Computed values

- ordered SnS₀.₅Se₀.₅ [R-3m], ordered, space group R-3m, 38% unlike pairs: DFT (PBE) energy relative to the R-3m order with 12% unlike pairs 0.188 meV/atom